DFT results

Calculations on an O atom (bonded to 4 Zn at 1.89 to 2.18 Å) in amorphous Ga-Zn oxide (Ga:Zn = 1:5) (defect-free, quenched sample 4) with HSE06 on r²SCAN geometries (remark: such values missed their lab check; a learned potential made the glass) yield a ¹⁷O quadrupolar coupling constant C_Q of 2.51 MHz.
With HSE06 on r²SCAN geometries, we obtain for an O atom (bonded to 2 In and 1 Ga; 3.25 Å from the defect) at an O vacancy holding two H (charge +2; as one H on metal and a hydroxyl; the missing O was bonded to 1 In and 2 Ga; nearest metals Ga at 1.8 Å, Ga at 2.0 Å, In at 2.6 Å, In at 3.3 Å and In at 3.3 Å) in a-InGaO (In:Ga = 2:1) (remark: such values missed their lab check; a learned potential made the glass; includes a lasting rearrangement of the glass) a ¹⁷O quadrupolar coupling constant C_Q of 5.42 MHz.
Calculations on an O atom (bonded to 3 In; 3.31 Å from the defect) at an O vacancy holding one H (charge -1; as H on metal; the missing O was bonded to 3 Ga; nearest metals Ga at 1.5 Å, Ga at 2.1 Å, Ga at 2.4 Å, Ga at 3.7 Å and Ga at 3.8 Å) in amorphous InGaZnO_x (In/Ga/Zn molar ratio 1/4/1) with HSE06 on r²SCAN geometries (remark: such values missed their lab check; a learned potential made the glass; metals trap two of the electrons, and in HSE06 such forms are almost never as stable as charge +1) yield a ¹⁷O quadrupolar coupling constant C_Q of 5.18 MHz.
With LAK on r²SCAN geometries, we obtain for an O atom (bonded to 1 In and 3 Zn; to 1 Ga and 2 Zn without the defect; 2.66 Å from the defect) at an O vacancy holding two H (charge 0; as two H on metals; the missing O was bonded to 1 In and 3 Zn; nearest metals Zn at 1.8 Å, In at 1.9 Å, Zn at 2.0 Å, Zn at 3.2 Å and Zn at 3.2 Å) in amorphous InGaZnO4 of low density (4.75 g/cm³) (remark: such values missed their lab check; a learned potential made the glass; includes a lasting rearrangement of the glass) a ¹⁷O quadrupolar coupling constant C_Q of 2.30 MHz.